Computed values

compound & space group & case & method & result \\
\hline
CuAu-ordered Ga$_{0.5}$Al$_{0.5}$As (112) surface & - & - & DFT-r2SCAN & IP 5.4 eV \\
Li$_2$ZnGaAlS$_5$ & C222, orthorhombic & - & r2SCAN+rVV10 & net magnetic moment μ 0.0 Bohr magnetons per atom \\
PtIn (11$\bar{2}$0) surface & P6$_3$/mmc, hexagonal & - & the study of adsorption in HSE06 (starting from r2SCAN's structures) & HSE06-calculated hydrogen adsorption energy ΔE_H -0.54 eV; HSE06-calculated sulfur adsorption energy ΔE_S -0.56 eV; difference in adsorption energies (H minus S) at the HSE06 level 0.02 eV \\
SrCaLaCu$_2$ZnSi$_3$ & Ama2, orthorhombic & temperature: 1200 & PET-MAD, by classical dynamics at 300 K & linear thermal expansion coefficient at room temperature from molecular dynamics with a universal interatomic potential 13.0 ×10⁻⁶ K⁻¹ \\
Cu3Ga2IrO6 & C2/m & - & DFT-r2SCAN & shear modulus G 59 GPa; modulus of elasticity 158 GPa \\
monoclinic Pt$_3$Si & - & - & DFT-r2SCAN & lowest antisite pair formation energy 1.89 eV \\
Fe$_2$CoSn & Cmcm, orthorhombic & - & DFT-r2SCAN & bulk modulus K 119 GPa \\
Ru$_2$RhGe$_3$ (210) surface & P2$_1$2$_1$2$_1$, orthorhombic & - & DFT-r2SCAN & E$_{vac}$ − E$_F$ 4.9 eV \\
Li$_4$TaSb$_{11}$O$_{32}$ & Fmmm, orthorhombic & - & the study of doping limits (r2SCAN, against HSE06's band edges) & Fermi-level limit for hole doping, measured upward from the top of the valence band 1.60 eV; n-type doping limit below the CBM -1.54 eV \\
BaAuBi & P6$_3$/mmc, hexagonal & - & r2SCAN+rVV10 & net magnetic moment μ 0.0 Bohr magnetons per atom \\
monoclinic Ta5WCrC5 (401) surface & Cm, No. 8 & - & DFT-r2SCAN & specific surface energy 2.1 J m-2 \\
La$_{10}$Ir$_{23}$ & P$\bar{3}$m1, trigonal & slab: large & RPBE & energy of nitrogen adsorption with the revised Perdew–Burke–Ernzerhof (RPBE) functional -1.04 eV; energy of oxygen adsorption with the revised Perdew–Burke–Ernzerhof (RPBE) functional -1.59 eV; difference in energy of adsorption (N minus O) at the GGA-RPBE level 0.55 eV \\